DFT results

Formula	Space group	Method	Result
orthorhombic NiPt<sub>2</sub>Cu	Pmmm	SevenNet-0 (machine-learned potential)	G<sub>VRH</sub> 57.71 GPa; Young's modulus E in the Hill approximation 157.9 GPa; Voigt-Reuss-Hill Poisson ratio ν<sub>VRH</sub> 0.368; polycrystalline longitudinal sound velocity 4.219 km s⁻¹; polycrystalline transverse sound velocity 1.929 km s⁻¹; θ<sub>D</sub> from elastic constants 270.4 K
PbZnSn2Se4	Pmmm	MACE-MPA-0 (machine-learned potential)	G<sub>VRH</sub> 14.02 GPa; Young's modulus E in the Hill approximation 38.50 GPa; Voigt-Reuss-Hill Poisson ratio ν<sub>VRH</sub> 0.373; polycrystalline longitudinal sound velocity 3.245 km s⁻¹; polycrystalline transverse sound velocity 1.461 km s⁻¹; θ<sub>D</sub> from elastic constants 165.4 K
CoPtSi4	P4/mmm	SevenNet-0 (machine-learned potential)	G<sub>VRH</sub> 5.79 GPa; Young's modulus E in the Hill approximation 17.13 GPa; C11 173.2 GPa; C12 139.6 GPa; C13 137.0 GPa; C33 155.7 GPa
cubic ordered Al<sub>0.75</sub>Ga<sub>0.25</sub>Te	Pm-3m	PET-MAD-S 1.6 (machine-learned potential)	G<sub>VRH</sub> 35.98 GPa; Young's modulus E in the Hill approximation 90.02 GPa; frequency of the highest optical mode at Γ in the computed cell 177.3 cm⁻¹; ΔE<sub>mix</sub> vs. Fm-3m GaTe and Fm-3m AlTe -6.035 meV atom⁻¹; Voigt-Reuss-Hill Poisson ratio ν<sub>VRH</sub> 0.251; polycrystalline longitudinal sound velocity 4.409 km s⁻¹
monoclinic ordered Cs<sub>2</sub>Mo<sub>0.5</sub>W<sub>0.5</sub>O<sub>2</sub>S<sub>2</sub>	C2	PBEsol	G<sub>VRH</sub> 5.63 GPa; Young's modulus E in the Hill approximation 14.82 GPa; frequency of the highest optical mode at Γ in the computed cell 884.8 cm⁻¹; ΔE<sub>mix</sub> vs. C2/c Cs<sub>2</sub>MoO<sub>2</sub>S<sub>2</sub> and C2/c Cs<sub>2</sub>WO<sub>2</sub>S<sub>2</sub> 0.034 meV atom⁻¹; Voigt-Reuss-Hill Poisson ratio ν<sub>VRH</sub> 0.316; polycrystalline longitudinal sound velocity 2.230 km s⁻¹
BeAg2I4	#121	PET-MAD-S 1.6 (machine-learned potential)	G<sub>VRH</sub> 4.61 GPa; Young's modulus E in the Hill approximation 12.51 GPa; C11 16.40 GPa; C12 11.53 GPa; C13 16.75 GPa; C33 26.24 GPa
Ba2Zn2SiSn	P-6m2	PET-MAD-S 1.6 (machine-learned potential)	G<sub>VRH</sub> 27.96 GPa; Young's modulus E in the Hill approximation 69.33 GPa; C11 90.30 GPa; C12 23.12 GPa; C13 28.30 GPa; C33 63.43 GPa
rhombohedral CsBiTe<sub>2</sub>	R3m	PBEsol	G<sub>VRH</sub> 13.81 GPa; Young's modulus E in the Hill approximation 35.39 GPa; C11 41.63 GPa; C12 17.50 GPa; C13 19.12 GPa
YCuGa5	P4/mmm	MACE-MPA-0 (machine-learned potential)	G<sub>VRH</sub> 37.27 GPa; Young's modulus E in the Hill approximation 94.94 GPa; C11 115.1 GPa; C12 35.52 GPa; C13 48.65 GPa; C33 138.7 GPa
Mg3ZnY2Si4	Fmmm	PET-MAD-S 1.6 (machine-learned potential)	G<sub>VRH</sub> 43.57 GPa; Young's modulus E in the Hill approximation 109.3 GPa; frequency of the highest optical mode at Γ in the computed cell 479.9 cm⁻¹; Voigt-Reuss-Hill Poisson ratio ν<sub>VRH</sub> 0.255; polycrystalline longitudinal sound velocity 5.986 km s⁻¹; polycrystalline transverse sound velocity 3.433 km s⁻¹
Ta2FeMo2Ni	C2/m	EAM (force field)	G<sub>VRH</sub> 69.67 GPa; Young's modulus E in the Hill approximation 185.9 GPa; frequency of the highest optical mode at Γ in the computed cell 370.8 cm⁻¹; ΔE<sub>mix</sub> vs. R-3m Ta<sub>2</sub>Fe<sub>3</sub>Ni and R-3m Ta<sub>2</sub>Mo<sub>3</sub>Ni 9.873 meV atom⁻¹; Voigt-Reuss-Hill Poisson ratio ν<sub>VRH</sub> 0.335; polycrystalline longitudinal sound velocity 4.795 km s⁻¹
tetragonal CsLiSe	P4/nmm	PET-OMat-S (machine-learned potential)	G<sub>VRH</sub> 10.92 GPa; Young's modulus E in the Hill approximation 26.92 GPa; C11 34.96 GPa; C12 11.28 GPa; C13 11.01 GPa; C33 19.88 GPa
orthorhombic Mg<sub>3</sub>STe<sub>2</sub>	Imm2	PET-MAD-S 1.6 (machine-learned potential)	G<sub>VRH</sub> 15.80 GPa; Young's modulus E in the Hill approximation 42.06 GPa; Voigt-Reuss-Hill Poisson ratio ν<sub>VRH</sub> 0.331; polycrystalline longitudinal sound velocity 4.308 km s⁻¹; polycrystalline transverse sound velocity 2.164 km s⁻¹; θ<sub>D</sub> from elastic constants 233.7 K
SrCa2LaRu	P4/mmm	PET-OMat-S (machine-learned potential)	G<sub>VRH</sub> 16.57 GPa; Young's modulus E in the Hill approximation 41.56 GPa; C11 48.03 GPa; C12 8.07 GPa; C13 17.25 GPa; C33 86.17 GPa
Cd4HgSeTe4	I-4m2	PBEsol	G<sub>VRH</sub> 14.26 GPa; Young's modulus E in the Hill approximation 38.56 GPa; C11 67.20 GPa; C12 26.06 GPa; C13 37.51 GPa
orthorhombic Cu<sub>3</sub>RhAl<sub>4</sub>	Cmmm	PET-OMat-S (machine-learned potential)	G<sub>VRH</sub> 45.77 GPa; Young's modulus E in the Hill approximation 123.2 GPa; Voigt-Reuss-Hill Poisson ratio ν<sub>VRH</sub> 0.346; polycrystalline longitudinal sound velocity 5.577 km s⁻¹; polycrystalline transverse sound velocity 2.704 km s⁻¹; θ<sub>D</sub> from elastic constants 381.7 K